First-principles data

Task: estimate the HSEsol result for the tetragonal Zn<sub>3</sub>CoTi<sub>4</sub> (110) surface (P4/mmm) (8.5 Å thick layer).
Answer: theoretical band gap 0.00 eV

Q: What does hybrid DFT (HSE06) give for Pt4NiAl2Co3 (Amm2)?
A: The cell volume per atom is 13.6 Å3/atom.

Task: estimate the hybrid DFT (HSE06) result for the tetragonal RaFAt (100) surface (P4/nmm) (9.6 Å thick layer).
Answer: E<sub>vac</sub> − E<sub>VBM</sub> 5.43 eV

Task: estimate the DFT (r2SCAN) result for tetragonal Ni<sub>8</sub>CoFe (P4/m).
Answer: volumetric mass density 9.103 g cm⁻³, nearest-neighbor distance averaged over all atoms 2.452 Å, unit cell dimension a 5.517 Å, unit-cell parameter c 3.502 Å, mean Co–neighbor distance (12 nearest neighbors) 2.462 Å and mean Fe–neighbor distance (12 nearest neighbors) 2.474 Å

Task: estimate the hybrid DFT (HSE06) result for orthorhombic Cd<sub>2</sub>OSe (Cmc2<sub>1</sub>) (remark: doubtful).
Answer: theoretical E<sub>g</sub>^dir 0.400 eV

Task: estimate the DFT (r2SCAN) result for the hexagonal Sc<sub>2</sub>PBi (11-20) surface (P6<sub>3</sub>/mmc) (9.4 Å thick layer).
Answer: theoretical band gap 0.00 eV

Task: estimate the hybrid DFT (HSE06) result for the hexagonal InNi<sub>2</sub>Y (10-10) surface (P6<sub>3</sub>/mmc) (11.3 Å thick layer).
Answer: work function Φ 3.40 eV

Task: estimate the HISS result for a P<sub>C</sub> center (next to 3 V and 3 Zr) in trigonal In<sub>2</sub>VZr<sub>3</sub>C<sub>2</sub> (P3m1) (site fraction 1/8).
Answer: spin polarisation near the Fermi level -5.25 % and largest atomic spin magnetic moment 1.833 Bohr magnetons

Q: What does AM05 give for the hexagonal Ag<sub>3</sub>Mg (0001) surface (P6<sub>3</sub>/mmc) (4.7 Å thick layer)?
A: The density of electronic states g(E) within roughly 0.2 eV on either side of the Fermi level is 0.307 states/eV per atom.

Task: estimate the r²SCAN+D3(BJ)-ATM result for the monoclinic Ga<sub>4</sub>Ca<sub>3</sub>Si<sub>2</sub> (110) surface (C2/m) (7.8 Å thick layer).
Answer: work function Φ 4.07 eV

Task: estimate the hybrid DFT (HSE06) result for orthorhombic TlAl<sub>23</sub>Mn<sub>12</sub> (Amm2) (remark: not the ground state).
Answer: density of electronic states g(E) within roughly 0.4 eV on either side of the Fermi level 0.397 states/eV per atom, spin polarisation near the Fermi level -22.13 % and largest atomic spin magnetic moment 3.603 Bohr magnetons

Task: estimate the DFT (PBEsol) result for the (010) surface of CuAlSeTe (Cc) (16.3 Å film).
Answer: E<sub>vac</sub> − E<sub>VBM</sub> 5.22 eV

Q: What does hybrid DFT (HSE06) give for the (11-20) surface of BeZn4S3Te2 (R3m) (7.9 Å film)?
A: The EA is 3.05 eV.

Q: What does optPBE-vdW give for the tetragonal MoTi<sub>2</sub>Mg (110) surface (P4/mmm) (9.1 Å thick layer)?
A: The work function Φ is 4.39 eV.

Q: What does DFT (r2SCAN) give for rhombohedral InAg<sub>3</sub>Au (R3m)?
A: The unit cell dimension a is 3.029 Å and the unit-cell parameter c is 35.10 Å.

Task: estimate the HSE03 result for a nanosheet of BSe.
Answer: EA 2.72 eV

Task: estimate the HISS result for a neutral Y vacancy in YRh2GaSi (P4/nmm) (30-atom cell).
Answer: density of electronic states g(E) within roughly 0.4 eV on either side of the Fermi level 0.357 states/eV per atom

Q: What does r²SCAN+rVV10 give for Sr substituting for Cs (5-fold site) in Cs3MnO3 (P1) (1 in 12)?
A: The theoretical largest spacing between adjacent energy levels near the Fermi level is 1.063 eV and the theoretical energy gap between occupied and unoccupied states is 0.313 eV.

Task: estimate the MS-PBEl result for the trigonal Mg<sub>2</sub>CaAsSb (11-20) surface (P3m1) (9.0 Å thick layer).
Answer: EA 2.82 eV

Task: estimate the DFT (r2SCAN) result for the orthorhombic In<sub>2</sub>RhBa (001) surface (Cmcm) (4.0 Å thick layer).
Answer: work function Φ 3.31 eV

Task: estimate the hybrid DFT (HSE06) result for SrFeN2 (Cmce).
Answer: theoretical band gap 0.00 eV

Q: What does hybrid DFT (HSE06) give for the tetragonal Pd<sub>5</sub>Hf<sub>3</sub> (110) surface (P4/mmm) (4.8 Å thick layer)?
A: The density of electronic states g(E) within roughly 0.2 eV on either side of the Fermi level is 0.659 states/eV per atom.

Q: What does LDA (VWN) give for the tetragonal PdTa (110) surface (P4/mmm) (5.9 Å thick layer) (remark: doubtful: it includes the strain energy of another functional's geometry)?
A: The surface energy γ is 2.69 J/m2.

Q: What does TASK give for Ga substituting for Sc in rock-salt ScS (Fm-3m) (1 in 16)?
A: The density of electronic states g(E) within roughly 0.4 eV on either side of the Fermi level is 0.462 states/eV per atom.

Task: estimate the LC-ωPBE result for rhombohedral Bi<sub>2</sub>AgRuO<sub>6</sub> (R3).
Answer: theoretical largest spacing between adjacent energy levels near the Fermi level 6.346 eV, theoretical energy gap between occupied and unoccupied states 6.346 eV and largest atomic spin magnetic moment 1.874 Bohr magnetons

Task: estimate the DFT (LDA) result for the (010) surface of FeN2 (Pnnm) (4.6 Å film).
Answer: work function Φ 4.91 eV

Q: What does DFT (PBEsol) give for the (100) surface of Pu2Pt2In (P4/mbm) (11.3 Å film) (remark: not the ground state)?
A: The density of electronic states g(E) within roughly 0.2 eV on either side of the Fermi level is 3.319 states/eV per atom, the spin polarisation near the Fermi level is 82.85 % and the largest atomic spin magnetic moment is 5.030 Bohr magnetons.

Task: estimate the DFT (r2SCAN) result for the monoclinic Ni<sub>2</sub>Ir<sub>8</sub>V (100) surface (C2/m) (19.5 Å thick layer).
Answer: density of electronic states g(E) within roughly 0.2 eV on either side of the Fermi level 0.980 states/eV per atom

Q: What does DFT (r2SCAN) give for the tetragonal WNbTa<sub>4</sub> (110) surface (P4/mmm) (9.2 Å thick layer)?
A: The work function Φ is 4.80 eV.

Task: estimate the DFT (r2SCAN) result for monoclinic AlCuSTe (Cc).
Answer: unit cell dimension a 8.001 Å, cell parameter along the b axis 8.001 Å and unit-cell parameter c 6.829 Å

Q: What does PBEsol+D3(BJ) give for the tetragonal SnAu (110) surface (P4/mmm) (9.7 Å thick layer) (remark: doubtful: it includes the strain energy of another functional's geometry)?
A: The surface energy γ is 0.96 J/m2.

Task: estimate the HLE17 result for a P<sub>O</sub> center in cubic Gd<sub>2</sub>CaO<sub>4</sub> (Fd-3m) (site fraction 1/16).
Answer: net μ<sub>spin</sub> per cell 57 Bohr magnetons and largest atomic spin magnetic moment 6.641 Bohr magnetons